DFT results

compound	symmetry	theory	result
KIn4	I4/mmm, No. 139	r²SCAN	theoretical density 5.53 g/cm³; cohesive energy 2.34 eV/atom; electronic density of states at the Fermi level N(EF) 0.25 per eV per atom
LiMnRuCl6	C2, No. 5	r2SCAN+U+rVV10	volume per atom 21.4 A^3/atom
CrTiCl6	R3, No. 146	r2SCAN+U	volume per atom 24.8 A^3/atom
TiO(IO3)2	Cmc21	r2SCAN+rVV10	formation energy -1.22 eV/atom
LaH3	P63cm	r²SCAN	magnetic moment 0.00 μ_B/atom
RaPt2	Fd-3m, No. 227	r²SCAN	theoretical density 15.31 g/cm³; energy relative to the most stable decomposition products 29 meV per atom; cohesive energy 4.96 eV/atom; electronic density of states at the Fermi level N(EF) 0.49 per eV per atom
Si2H4O(OH)Cl	P1	r2SCAN+rVV10	formation energy -0.99 eV/atom
AgCuIn2Te4	I-4, No. 82	HSEsol	computed smallest direct gap 0.99 eV; theoretical density 6.09 g/cm³; energy relative to the most stable decomposition products 3 meV per atom